Calculated properties

Calculations on Pt on Al's site in wurtzite AlN (P63mc) (charge +2, spin 1/2, about Cs symmetry, nucleus: N with 3 Al at 1.90 to 1.95 Å and 1 Pt at 1.97 Å, 1.97 Å from the atom with the most spin, mean of 2 alike) with r2SCAN on HSE06 geometries yield a ¹⁴N quadrupole coupling constant e²qQ/h of 3.34 MHz and a spin-up minus spin-down electron count in the atom's Voronoi cell of 0.186 electrons.
With r2SCAN on HSE06 geometries, we obtain for a N-on-B antisite defect in c-boron nitride (charge +1, spin 1/2, about C3v symmetry, nucleus: N with 3 N at 1.46 Å, part of the defect, 2.03 Å from the atom with the most spin) a ¹⁴N quadrupole coupling constant e²qQ/h of -7.27 MHz and a spin-up minus spin-down electron count in the atom's Voronoi cell of 0.311 electrons.